compound; space group; case; functional; ΔE_f [eV]
B20 TcSi; -; Si_Tc^{0}, 32-atom host supercell, Tc-rich regime; r2SCAN; 2.79
zircon-type ScAsO4; I41/amd; neutral H interstitial, 36-atom cell, from the pure elements; MACE-MPA-0 (machine-learned potential); -0.23